across-type hop 2 of one Si atom along Si²⁺–O–Si⁴⁺ at the Si(110)–SiO2 boundary (model A, 128° Si–O–Si bridge) by HSE06 (CP2K, on relaxed structures, arrangements: 3, test path: True) → migration barrier 1.58 eV
As-doped a-Ti0.50Si0.50/Si contact (sample 4, dopant on Si site 1 in the film, coordination 1 Ti + 3 Si) by HSE06 (VASP, unrelaxed, datasets: semicore, k points: 2) → segregation energy from the bulk -0.76 eV, shift of the electron barrier -0.148 eV